Compound & Symmetry & Theory & E$_{form}$ [eV/atom] \\
\hline
Sr2Ce2O5 & Cmcm & r²SCAN & -3.32 \\
Ba$_2$AlNbO$_6$ (barium aluminum niobate) & Pmc2$_1$ & r²SCAN & -3.07 \\
Ag9 Mg1 Ru10 Sc10 Zr5 & I4 & r²SCAN & -0.52 \\
KAlSiTeSe3 & P1 & r2SCAN+rVV10 & -0.90 \\
Ge2 Os5 Ti3 & R$\bar{3}$m & BEEF-vdW & -0.43 \\
ordered Hg$_{0.45}$Cd$_{0.25}$Zn$_{0.3}$Te$_{0.2}$S$_{0.8}$ & P$\bar{4}$ & r2SCAN+rVV10 & -0.53 \\
Ag1 Ge1 S4 Tl1 Zn1 & I$\bar{4}$ & r2SCAN+rVV10 & -0.50 \\
Nb2 Se3 & P2$_1$/m & r²SCAN & -1.00 \\
Pd1 Ru1 Zn6 & Fm$\bar{3}$m & r²SCAN & -0.27 \\
Ac1 Ru1 Si1 & P4/nmm & r²SCAN & -0.77 \\
B2 O11 Sn4 & Pnc2 & r²SCAN & -1.99 \\
Ga2 Pd5 Sc1 & I4/mmm & r²SCAN & -0.78 \\
B8 Bi2 Sc5 & P$\bar{6}$m2 & r2SCAN+rVV10 & -0.77 \\
Cu2 Ni1 Sr3 & P$\bar{3}$m1 & r²SCAN & -0.05 \\
Cr1 O6 Pb2 Ta1 & R$\bar{3}$ & r²SCAN & -2.23 \\
MgSeO$_3$·3H$_2$O & P2$_1$3 & r²SCAN & -1.31 \\
antiperovskite La$_3$AlC & - & r2SCAN+rVV10 & -0.28 \\
F2 Ga8 O11 & C2/m & r2SCAN+rVV10 & -2.21 \\
Bi18 In5 O1 Zr30 & P$\bar{3}$1m & r²SCAN & -0.51 \\
P4 Pa3 & I$\bar{4}$3d & r²SCAN & -1.36 \\
Ca1 O4 Sb2 & P4$_2$/mbc & r2SCAN+rVV10 & -2.00 \\
Mg3 N8 Re1 Ti4 & R$\bar{3}$m & r²SCAN & -1.40 \\
Sc5Ti4N7 & P-3m1 & r²SCAN & -1.84 \\
NiFeZr8Ru7Te8 & F-43m & r2SCAN+rVV10 & -0.67 \\